{"formula": "baddeleyite-type hafnium oxide", "case": "oxygen vacancy (VO), on the O site with 4 Hf neighbours at a mean 2.20 Å, net spin 1 μB at charge -1 and 2 μB at charge -2", "xc": "HSE06", "remark": "the spin is unsure; such energies were too low in their lab check", "vertical optical ionization energy, electron to the conduction band, initial charge state -2 [eV]": 0.77}